DFT results

An Ag(Ga) center in rhombohedral IGZO (R3m) (ordered structure, neutral defects, concentration 1 × 10²⁰ cm⁻³, directionally averaged) was studied in r2SCAN + T-matrix and Boltzmann transport (remark: this method missed its lab check; the real, disordered material conducts heat much less well), where its phononic thermal conductivity k_ph at 200 K equals 30.5 W/(m·K), its phononic thermal conductivity k_ph at 400 K equals 14.0 W/(m·K) and its phononic thermal conductivity k_ph at 600 K equals 9.16 W/(m·K).

Within HSE06 (partly with r2SCAN force constants) + T-matrix and Boltzmann transport, interstitial H in ZnTe (F-43m) (charge -1, no free-carrier scattering, 1e20 defects/cm³) (remark: the same calculation in r2SCAN missed its lab check on dopants that give free carriers; the defect's scattering is probably a little low; rough, as an atom is too loosely held to be harmonic) is found to have a phononic thermal conductivity k_ph at 200 K of 8.79 W/(m·K), a phononic thermal conductivity k_ph at 400 K of 5.56 W/(m·K) and a phononic thermal conductivity k_ph at 600 K of 4.03 W/(m·K).